Mn on Ga's site next to a vacancy of N in wurtzite GaN (P63mc) (charge +1, spin 2, about Cs symmetry, nucleus: Mn with 3 N at 1.92 to 1.93 Å, part of the defect and with the most spin) was studied in HSE (remark: transition-metal guests' couplings missed their lab check; the orbital term is left out, and may be large), where its isotropic part of the manganese-55 hyperfine interaction equals -33.4 MHz and its axial hyperfine constant b(⁵⁵Mn) (A∥ = A_iso + 2b) equals 18.6 MHz.